Simulation summary

wurtzite AlN in P63mc, Pd on Al's site, net spin 1 μB at charge +2 and 2 μB at charge +1 by DFT-r2SCAN (remark: one charge would lose its carrier to a band; this method missed its lab check) → transition level ε(2+/+) measured from the VBM -0.11 eV, transition level ε(2+/+) measured down from the CBM 5.01 eV
rhombohedral perovskite lanthanum aluminium oxide, nearest-neighbor H$_{\mathrm{i}}$–N$_{\mathrm{O}}$ pair, energetically preferred configuration in each charge state by DFT-HSE06 (remark: the pair may not be bound; not checked against measurements) → transition level ε(0/2-) measured from the VBM 5.14 eV
reaction of NH$_2$OH with SiH$_2$(GeH$_3$)$_2$ in water to give SiH(GeH$_3$)$_2$(ONH$_2$) and H$_2$, purely implicit solvation in pure water, undissociated molecules at 1 M by PBE0-D3(BJ)/SMD//B3LYP-D4 (remark: checked against only a few measurements) → ΔG of reaction (25 °C) -28.1 kJ/mol
HfO$_2$ (amorphous, 6.7 surface F per nm²), Si atom (bonded to 2 N and 2 C) of intact adsorbed SiMe2(NMe2)2, surface coverage 0.84 nm⁻² by HSE06 ΔSCF on r2SCAN+rVV10 geometries (remark: its lab check passed, but had no case like this; one small patch, and a learned potential made the glass; the surface is metastable, as it has a lower form) → Si 2p3/2 BE (vs. E$_{vac}$ of the adsorbate-free surface, one-point calibration to experiment) 107.57 eV